1. Pca2_1 HfO2 (011) slab in vacuum (4 cation layers), polar axis [001], positive face: F⁻ added, negative face: O → F, 1 each per 37 Å²: r²SCAN+rVV10 (remark: the same calculation in HSE06 missed its lab check; the k-mesh can miss a band edge) ionisation potential from the bulk valence band maximum at the positively polarised face 8.64 eV, bulk-based ionization potential (IP) of the negative polar face 6.75 eV
2. Pca2_1 ZrO2 (101) slab in vacuum (8 cation layers), polar direction c, N-for-O substitution on the positive side and F-for-O on the negative side, each at 1 per 37 Å²: HSE06 on r²SCAN+rVV10 geometries (remark: this method missed its lab check; the k-mesh can miss a band edge) ionisation potential from the bulk valence band maximum at the positively polarised face 7.21 eV, bulk-based ionization potential (IP) of the negative polar face 8.11 eV
3. Pca2_1 Hf0.5Zr0.5O2 (111) slab in vacuum (5 cation layers), peroxide-forming O adatoms at a coverage of 4 per 45 Å² on each side, polar axis along [001], Hf and Zr on alternating planes: r²SCAN+rVV10 (remark: the same calculation in HSE06 missed its lab check; the k-mesh can miss a band edge) ionisation potential from the bulk valence band maximum at the positively polarised face 7.47 eV, bulk-based ionization potential (IP) of the negative polar face 8.58 eV